r²SCAN gives Bi4Ti3O12 (I4/mmm) a Bi 6s electron count per atom (filled states) of 1.8, a Bi 6s-band center vs. VBM (occupied states) of -9.27 eV, a Bi 6p electron count per atom (filled states) of 1.3, a Bi 6p-band center vs. VBM (occupied states) of -4.35 eV, a Ti 3d electron count per atom (filled states) of 2.0 and a Ti 3d-band center vs. VBM (occupied states) of -3.83 eV.
r2SCAN+rVV10 gives Bi$_3$Rb$_3$Te$_8$U (R$\bar{3}$m, #166) a formation energy per atom of -0.76 eV/atom.
r2SCAN+rVV10 gives K$_2$NaSbSe$_4$ (I$\bar{4}$2m, #121) an electron effective mass in the ab plane of 0.66 m0 and an electron effective mass m$_e$* along the c direction of 0.79 m0.
r²SCAN predicts that NbVFe2Sb2 (Pm) has a K/G of 1.72, a longitudinal speed of sound of 5.16 km/s, a transverse sound velocity of 2.95 km/s, an average speed of sound of 3.28 km/s, a T$_{Debye}$ of 381 K and a κ$_{min}$ of 0.94 W/m·K.
r²SCAN predicts that Al$_4$AuLa$_2$Pd$_3$ (P$\bar{4}$m2, #115) has an average volume per atom of 20.1 A^3/atom.
r²SCAN gives YPdSn3 (Cmmm) a reflectance at 450 nm of 56 %, a reflectance at 550 nm of 58 %, a reflectance at 633 nm of 59 % and a reflectance at 650 nm of 59 %.
HSE predicts that CrCu$_4$S$_4$ (I$\bar{4}$2m, #121) has a calculated VBM–CBM gap of 0.48 eV.
r2SCAN+rVV10 gives C$_{16}$H$_{28}$N$_6$O$_{18}$P$_4$Zn$_2$ (P$\bar{1}$, #2) an elastic constant C$_{44}$ of 18.3 GPa, an elastic constant C$_{55}$ of 7.7 GPa, an elastic constant C$_{66}$ of 15.9 GPa, an elastic constant C$_{14}$ of 0.3 GPa, an elastic constant C$_{15}$ of 0.9 GPa and an elastic constant C$_{16}$ of -5.7 GPa.
r²SCAN predicts that Al$_3$Au$_5$Y$_2$ (Cmc2$_1$, #36) has a Fermi-level density of states g(E$_F$) in the presence of SOC of 0.40 per eV per atom.
r2SCAN+rVV10 predicts that Cl$_6$GeMgSn (P4$_2$nm, #102) has an average volume per atom of 26.1 A^3/atom.
r²SCAN predicts that ScFe6P4 (P-6m2) (remark: metallic, and in good metals electrons carry most of the heat) has a K/G of 1.28, a longitudinal speed of sound of 6.50 km/s, a transverse sound velocity of 4.02 km/s, an average speed of sound of 4.44 km/s, a T$_{Debye}$ of 578 K and a κ$_{min}$ of 1.5 W/m·K.
r2SCAN+rVV10 predicts that GdS$_3$Tl$_3$ (P2$_1$/m, #11) has a maximum spin moment within an atomic sphere of 6.96 μ_B.
r²SCAN predicts that Au$_8$GeSn$_2$ (C2/m, #12) has a calculated VBM–CBM gap of 0.00 eV.
r²SCAN predicts that AgF$_8$Li$_2$Rh (Cmmm, #65) has a shortest Rh–F distance of 1.89 Å, a shortest Li–F distance of 1.98 Å and a shortest Ag–F distance of 2.03 Å.
r2SCAN+rVV10 predicts that BiSc (P6$_3$/mmc, #194) has a partial DOS of Sc 3d states at E$_F$ per eV and Sc atom of 0.32, a partial DOS of Bi 6s states at E$_F$ per eV and Bi atom of 0.001 and a partial DOS of Bi 6p states at E$_F$ per eV and Bi atom of 0.063.
r²SCAN gives AgIn$_2$O$_6$Sb (R3, #146) a formation energy per atom of -1.46 eV/atom.
r2SCAN+rVV10 gives IK$_3$O (Pm$\bar{3}$m, #221) a shortest K–O distance of 2.62 Å and a shortest K–I distance of 3.71 Å.
HSE gives AuO$_2$Sr (Pmma, #51) a calculated VBM–CBM gap of 0.00 eV.
r²SCAN gives G-phase Hf$_6$Ni$_{16}$Si$_7$ a partial DOS of Hf 5d states at E$_F$ per eV and Hf atom of 0.55, a partial DOS of Ni 3d states at E$_F$ per eV and Ni atom of 0.47 and a partial DOS of Si 3p states at E$_F$ per eV and Si atom of 0.27.
r2SCAN+rVV10 predicts that La4ThP5 (I4/m) has a partial DOS of La 5d states at E$_F$ per eV and La atom of 0.32, a partial DOS of La 4f states at E$_F$ per eV and La atom of 0.039, a partial DOS of Th 6d states at E$_F$ per eV and Th atom of 0.30, a partial DOS of Th 5f states at E$_F$ per eV and Th atom of 0.12 and a partial DOS of P 3p states at E$_F$ per eV and P atom of 0.063.
r²SCAN gives AlAsC$_2$V$_4$ (P$\bar{6}$m2, #187) a plasma frequency of 3.20 eV, an rms Fermi velocity ⟨v_F²⟩^(1/2) of 3.06 ×10⁵ m/s, a ρλ of 16.1 ×10⁻¹⁶ Ω m², a lowest plasma frequency ω$_p$ of 1.44 eV, a ħω_p (max) of 3.78 eV and a ρ × λ (best axis) of 11.6 ×10⁻¹⁶ Ω m².
r²SCAN predicts that NbO$_5$V (Pnma, #62) has a bulk modulus of 115 GPa.
r²SCAN gives CoAuSb2 (P-3m1) a worst-axis resistivity scaling figure of merit ρ$_0$ × λ of 20.0 ×10⁻¹⁶ Ω m² and a transport spin polarization of 17 %.
r²SCAN gives Ag$_{10}$Mg$_3$Y$_4$ (Cmce, #64) a bulk modulus of 78 GPa.
r²SCAN gives CaO$_4$Sc$_2$ (Cmcm, #63) a ⟨V$_{Bader}$⟩(Ca) of 11.2 Å³, a ⟨V$_{Bader}$⟩(Sc) of 8.4 Å³ and a ⟨V$_{Bader}$⟩(O) of 13.7 Å³.
r2SCAN + spin-orbit coupling gives F$_6$MoTl$_2$ (P$\bar{3}$m1, #164) a spin part of the magnetisation of 0.16 T.
HSE predicts that S$_3$ScTi (C2/m, #12) has a calculated VBM–CBM gap of 1.04 eV.
r2SCAN+U gives Ba$_7$CuF$_{34}$Fe$_6$ (C2/m, #12) an E$_{VBM}$ − E$_{VBM}$(opposite spin) of 0.53 eV and a width of the fully spin-polarized energy window above the CBM of 0.25 eV.
HSE gives Ir$_2$MoSi$_3$ (Pmc2$_1$, #26) a calculated VBM–CBM gap of 0.00 eV.
r²SCAN gives SrAu5Si2 (Immm) an average partial charge on strontium by Bader partitioning of 1.49 e, an average partial charge on gold by Bader partitioning of -0.62 e and an average partial charge on silicon by Bader partitioning of 0.81 e.
r²SCAN gives IrLa$_2$Zn$_7$ (P$\bar{4}$m2, #115) a ⟨V$_{Bader}$⟩(La) of 22.6 Å³, a ⟨V$_{Bader}$⟩(Ir) of 24.3 Å³ and a ⟨V$_{Bader}$⟩(Zn) of 17.3 Å³.
r²SCAN predicts that AgAuZn (P$\bar{6}$m2, #187) has a formation energy per atom of -0.12 eV/atom.